Computed values

PdK2S2(010) surface in No. 36, 5.7 Å film by HSE06 hybrid DFT => computed band gap E_g 2.05 eV
VTiN(11-20) surface in No. 156, 4.3 Å film by DFT (PBEsol) => average nearest-neighbor distance ⟨d_NN⟩ 1.926 Å, slab thickness between the outermost nuclei 2.867 Å, shortest interatomic distance 1.871 Å
lutetium fluoride (LuF3) in No. 221 by HSE06@PBE => computed band gap E_g 9.25 eV
SrAs in P-6m2, Pb substituting for As, 12.5% Pb by HSE06 hybrid DFT => computed largest energy gap near the Fermi level 0.245 eV, computed occupied-unoccupied gap 0.000 eV
Ga4Ru4Ba3 in No. 217 by PET-MAD-S 1.6 (machine-learned potential) => formation energy -0.29 eV/atom
H4MnAs3NS6 in R3, C substituting for N, 1 in 4 by optPBE-vdW (remark: doubtful: it includes the strain energy of another functional's geometry) => substitution energy 1.33 eV
Co4HfGe6(100) surface in No. 121, 9.2 Å film by r²SCAN+rVV10 (remark: doubtful: it includes the strain energy of another functional's geometry) => surface energy per unit area 2.01 J m-2
K5AuO2Te in P4/mmm, neutral Te vacancy, 36-atom cell, from the pure elements by DFT (PBEsol) => defect formation energy 3.67 eV
AlInAg2Sc4 in No. 166 by DFT (PBEsol) => lowest zone-centre optic mode frequency (negative when imaginary) 51.27 cm^-1
ZrHf2N2O3 in No. 38 by HSE06 hybrid DFT => computed band gap E_g 4.33 eV
Al2Cu8PtCo3 in No. 6 by EAM (force field) => V/N 12.4 Å3/atom
CuSbTe in No. 198, substitutional I on the Te site (I_Te), 1 in 8 by PET-OMAD-S (machine-learned potential) => substitution energy 0.17 eV